Computed values

According to r²SCAN, hexagonal perovskite MgRbH3 (P63/mmc, hexagonal) has a static relative permittivity of 7.9.